amorphous SiO2 with 4.1 OH per nm², etch step (*O)3Si(OH) + HF(g) → (*O)3SiF + H2O(g) (HF replacing OH), at a site where one Si atom starts bonded to O at 1.60, O at 1.63, O at 1.64, O at 1.64 Å, 1.45 nm² cell
functional: rev-vdW-DF2//r2SCAN+rVV10
remark: not checked against measurements; one patch of a glass that a learned potential made; one site of one small amorphous model; the surface is metastable, as it has a lower form
reactant adsorption energy before reaction (negative means binding): -0.52 eV
reaction energy from the separated reactants to the separated products: -0.23 eV
reaction energy from the separated reactants to the separated products, at the best site found: -0.27 eV
reaction energy with products still adsorbed, relative to the separated reactants: -0.44 eV
product desorption energy: 0.20 eV